First-principles data

Task: estimate the r²SCAN result for the (001) surface of Tl₂Pd₁₃ [Fmmm] (remark: on (001), next to Pd).
Answer: r2SCAN E_act for surface dissociation of H₂O (gas-phase initial state) 0.48 eV, r²SCAN barrier height ΔE‡ for dissociating adsorbed H₂O 0.88 eV, r2SCAN transition-state energy for H₂O dissociation 0.48 eV and E_ads(dissociated H₂O, adjacent fragments, r2SCAN) -0.18 eV

Q: What does r²SCAN give for the (110) surface of TiGe₂O₆ [Pnnm]?
A: The γ_surf is 1.22 J/m².

Q: What does r²SCAN+rVV10 give for NaBa3GaAs2Te2 [P21/c]?
A: The net magnetic moment μ is 0.00 Bohr magnetons per atom.

Q: What does r²SCAN give for Pd₅Ni₄ [Immm]?
A: The site magnetic moment (max.) is 1.05 Bohr magnetons, the saturation magnetic polarisation J_s is 0.51 T, the magnitude of the spin polarisation P at the Fermi energy is 72 % and the energy by which FM order is favored over the best competing order is 24 meV per magnetic atom.

Q: What does HSE06 give for Sn₄ZrGa₂O₁₃ [P2/m]?
A: The net magnetic moment μ is 0.00 Bohr magnetons per atom.

Q: What does r²SCANh give for Sn₈Zn₈Cu₁₅KS₃₂ [P4̄]?
A: The net magnetic moment μ is 0.00 Bohr magnetons per atom.

Q: What does r²SCAN+U give for Pb4Fe3O8Cl [P4/mbm]?
A: The shear modulus μ is 42 GPa and the Young's modulus of elasticity is 110 GPa.

Q: What does r²SCAN+rVV10 give for Mo17TcS36 [Amm2]?
A: The shear modulus μ is 38 GPa and the Young's modulus of elasticity is 94 GPa.

Task: estimate the G0W0 with the Bethe-Salpeter equation (from r²SCAN) result for GaCdMgLiO₄ [Pc].
Answer: computed optical band gap (G0W0-BSE) 4.21 eV, lowest G₀W₀-BSE excitation energy at Q = 0 4.24 eV and computed E_b of the optical-gap exciton 0.37 eV

Q: What does r²SCAN+U give for ScFeSr₂O₅ [P2₁/c]?
A: The cell volume per atom is 14.2 A^3/atom.

Task: estimate the r²SCAN+rVV10 result for Tl₆SiCS₇ [R3].
Answer: crystallographic density D_x 6.14 g/cm³, energy above the convex hull of competing phases 88 meV/atom and crystal binding energy relative to isolated atoms 3.59 eV per atom

Q: What does a learned potential, on a structure that the potential relaxed and DFT didn't give for LiSi₂N₃ [Cc]?
A: The V_MLIP (MLIP-relaxed geometry, not DFT-relaxed) is 9.39 A^3/atom, the MLFF formation energy E_form of the MLFF-optimised structure without DFT re-optimisation is -1.209 eV per atom and the ML-potential decomposition energy (negative if stable, structure relaxed by the potential and not by DFT) is 89 meV/atom.

Task: estimate the r²SCAN result for InNb₂B [Cmcm].
Answer: crystallographic density D_x 7.90 g/cm³, energy above the convex hull of competing phases 182 meV/atom, crystal binding energy relative to isolated atoms 5.68 eV per atom and density of states at the Fermi energy 0.40 per eV per atom

Task: estimate the r²SCAN+rVV10 result for TlInCl2 [Fm-3m].
Answer: shear modulus μ 11 GPa and Young's modulus of elasticity 30 GPa

Q: What does r²SCAN+rVV10 give for the (100) surface of Zn₃CdTe₄ [P4̄3m]?
A: The γ_surf is 0.50 J/m².

Q: What does r²SCAN give for HgBaSe₂ [Pca2₁]?
A: The ε_elec from r2SCAN is 6.29.